First-principles data

When a surface Hf atom (bonded to 4 O, and to Cl of the adsorbate; 0.5 Å below the adsorbate-free surface's top heavy atom) beside reacted MoO2Cl2 (split into ClMoO2 (on Hf and O) and Cl (on Hf)) on clean (001) face of HfO<sub>2</sub> in the monoclinic phase (areal coverage of 0.95 per square nanometer) is calculated with r2SCAN+rVV10 (remark: the surface is metastable, as it has a lower form; other products may be lower), the smallest bond length d(Hf–O) is 1.99 Å, the longest Hf–O bond length is 2.18 Å and the substrate–adsorbate bond distance d(Hf–Cl) is 2.36 Å.